Simulation summary

compound	functional	reaction enthalpy at 298 K [kJ/mol]
SiH(CH3)3 + N2H4 → SiH(CH3)2(NHNH2) + CH4 (gas-phase protonolysis)	PW6B95-D3(BJ)//ωB97X-D3(BJ)	-59.7